Calculated properties

Li5Sb (R32, no. 155), +1.6% biaxial strain parallel to (0001), zero out-of-plane strain / GGA-PBE / density of states within about 0.2 eV of the Fermi energy: 0.407 states/eV per atom / strain energy: 1.556 meV atom⁻¹ / average in-plane stress (tensile positive): 0.889 GPa
AgNbS3 (R3, no. 146), R3 configuration, 75% heteroatomic pairs / GGA-PBEsol / theoretical electronic band gap: 0.22 eV
SnGeSi4 (Imm2, no. 44) / PET-MAD-S 1.6 (machine-learned potential) / atomic volume: 22.8 Å3/atom
Hf3N2O3 (Cmcm), +2.25% uniaxial strain along [001] / GGA-PBE / conduction-band effective mass: 0.90 mₑ
TeSe (P3221, no. 154), biaxial ε∥ = +1.6%, (0001) plane / r2SCAN+rVV10 (remark: without LO-TO splitting) / ω_max(Γ): 184 cm⁻¹
AgMg2GaSe4 (Pmn21), +1.2% biaxial strain in the (010) plane / r²SCAN / atomic volume: 25.9 Å3/atom
InGaAsBi (Pmm2, no. 25) / PET-OMAD-S (machine-learned potential) (remark: without LO-TO splitting) / ω_max(Γ): 210 cm⁻¹
Ga5AlP6 (Pm, no. 6), biaxial ε∥ = +1.5%, (001) plane / GGA-PBEsol (remark: doubtful) / conduction-band effective mass: 0.19 mₑ